First-principles data

| Compound | Space group | Case | Method | Remark | E_f [eV] |
|---|---|---|---|---|---|
| ZrMnCuS4 | Imma | neutral antisite Mn on the Zr sublattice (Mn_Zr), relative to the pure elements, supercell of 28 atoms | MACE-MPA-0 (machine-learned potential) | - | 2.9 |
| TaInBaO5 | C2/c | neutral antisite In on the Ta sublattice (In_Ta), relative to the pure elements, supercell of 32 atoms | MS0 | doubtful: it includes the strain energy of another functional's geometry | 8.7 |
| Mg2Sr2SiGe | P4mm | neutral Mg vacancy (V_Mg), relative to the pure elements, supercell of 24 atoms | HSE06 | doubtful: it includes the strain energy of another functional's geometry | 2.2 |
| HfTa3Si2 | Fmm2 | neutral Ta vacancy (next to 3 Hf, 4 Si and 8 Ta), 36-atom cell, from the pure elements | PBEsol | - | 2.7 |
| Si5Ge7N16 | P1 | neutral N vacancy (V_N) (site 14 of 16), relative to the pure elements, supercell of 28 atoms | SevenNet-l3i5 (machine-learned potential) | - | 2.8 |
| SnY5Te4 | I4/m | neutral Y vacancy (V_Y) (next to 1 Sn and 5 Te), relative to the pure elements, supercell of 30 atoms | PET-OMat-S (machine-learned potential) | - | 0.9 |
| SnGeTe2 | Pm | neutral antisite Ge on the Sn sublattice (Ge_Sn) (site 2 of 2), relative to the pure elements, supercell of 32 atoms | HSE06 | doubtful: it includes the strain energy of another functional's geometry | 0.3 |
| SnAu2Ba2As | P-6m2 | neutral Ba vacancy (V_Ba), relative to the pure elements, supercell of 24 atoms | HSE06 | doubtful: it includes the strain energy of another functional's geometry | 4.0 |
| MoSi3C4 | Pmm2 | neutral Si vacancy (V_Si) (site 2 of 2), relative to the pure elements, supercell of 32 atoms | MS-PBEl | doubtful: it includes the strain energy of another functional's geometry | 5.6 |
| PtSn2S2Se4 | P3m1 | neutral Se vacancy (V_Se) (site 2 of 4), relative to the pure elements, supercell of 36 atoms | r2SCAN | doubtful: it includes the strain energy of another functional's geometry | 1.5 |
| Nb14MoIn | P4/mmm | neutral H interstitial, 32-atom cell, from the pure elements | MACE-MPA-0 (machine-learned potential) | - | -0.6 |
| ScGeSe | P4/nmm | neutral Se vacancy (V_Se), relative to the pure elements, supercell of 24 atoms | PET-MAD-S 1.6 (machine-learned potential) | - | 2.7 |
| Ga3AlNP3 | P3m1 | neutral Al-on-Ga antisite (next to 3 N and 1 P), 32-atom cell, from the pure elements | SevenNet-0 (machine-learned potential) | - | -1.1 |
| SnZnAg2S2Te2 | Fmm2 | neutral S vacancy (V_S), relative to the pure elements, supercell of 32 atoms | PET-OMat-S (machine-learned potential) | - | 1.6 |
| Ag6La2Ca | P6/mmm | neutral Ag vacancy (V_Ag), relative to the pure elements, supercell of 27 atoms | MS0 | doubtful: it includes the strain energy of another functional's geometry | 1.0 |
| B6PAs3Sb2 | P3m1 | neutral P vacancy (V_P), relative to the pure elements, supercell of 48 atoms | r²SCAN+D4 | doubtful: it includes the strain energy of another functional's geometry | 4.0 |
| In2CuPd5 | Pbam | neutral In vacancy (V_In), relative to the pure elements, supercell of 32 atoms | r2SCAN | - | 3.2 |
| Mo2W5 | R-3m | neutral W vacancy (V_W) (next to 4 Mo and 4 W), W-rich limit, 28-atom supercell | PBEsol | - | 3.4 |
| TaLaCa2O6 | R-3 | neutral O vacancy (V_O), relative to the pure elements, supercell of 30 atoms | r²SCAN+D3(BJ)-ATM | - | 7.0 |
| Ag3PtF7 | Cm | neutral Ag vacancy (3-fold site), 33-atom cell, from the pure elements | HSE06 | doubtful: it includes the strain energy of another functional's geometry | 1.6 |
| Al6Cd4O12Te | I-43m | neutral Cd vacancy (V_Cd), relative to the pure elements, supercell of 46 atoms | SOGGA | doubtful: it includes the strain energy of another functional's geometry | 5.7 |
| Pb2IrNaO6 | R3 | neutral H interstitial (H_i), relative to the pure elements, supercell of 40 atoms | rMS-RPBEl | doubtful: it includes the strain energy of another functional's geometry | -0.4 |
| Al3Cu2Sr | Cmcm | neutral interstitial Cu (Cu_i), relative to the pure elements, supercell of 24 atoms | optPBE-vdW | doubtful: it includes the strain energy of another functional's geometry | 1.5 |
| RbCaH6N3 | C2/c | neutral H vacancy (site 2 of 3), 44-atom cell, from the pure elements | r2SCAN | doubtful: it includes the strain energy of another functional's geometry | 2.2 |
| Hg2Rh | P4/mmm | neutral antisite Hg on the Rh sublattice (Hg_Rh), Rh-rich limit, 24-atom supercell | PET-OMat-S (machine-learned potential) | - | 1.0 |
| zinc oxide | Pbca | neutral interstitial Zn (Zn_i), Zn-rich limit, 32-atom supercell | rVV10 | doubtful: it includes the strain energy of another functional's geometry | 3.0 |
| ZnHgTe2 | P1 | neutral Te vacancy (V_Te) (site 1 of 6), relative to the pure elements, supercell of 24 atoms | vdW-DF-cx | doubtful: it includes the strain energy of another functional's geometry | 2.2 |
| AgPtSr4 | P4/mmm | neutral Sr vacancy (V_Sr), relative to the pure elements, supercell of 24 atoms | r2SCAN | doubtful | 0.7 |
| Mo3ZrC2N2 | C2/m | neutral antisite C on the N sublattice (C_N), relative to the pure elements, supercell of 32 atoms | HSE06 | doubtful: it includes the strain energy of another functional's geometry | 1.7 |
| Ag2Au | I4_1/amd | neutral Ag vacancy (V_Ag) (next to 8 Ag and 4 Au), Ag-rich limit, 24-atom supercell | PBEsol | doubtful: it relaxed to a cell whose proportions differ from the given one's by over 8% | 0.9 |
| PdSr2Ba2 | P4/mmm | neutral Sr vacancy (V_Sr) (10-fold site), relative to the pure elements, supercell of 30 atoms | PET-OMat-S (machine-learned potential) | - | 1.4 |
| Tl6SBr4 | P4/mnc | neutral Br vacancy (V_Br), relative to the pure elements, supercell of 44 atoms | vdW-DF3-opt2 | doubtful: it includes the strain energy of another functional's geometry | 3.3 |